First-principles data

Within RPBE at r2SCAN's lattice, a vacant Sb site neighboring a Be-on-Ga substitution in zinc blende GaSb [F-43m] (Cs-symmetric defect, net charge 0) is found to have a mean bond length d_Be–Sb from the defect Be to its 3 nearest Sb atoms (64-atom host supercell, 1×1×1 k-mesh) of 2.401 Å.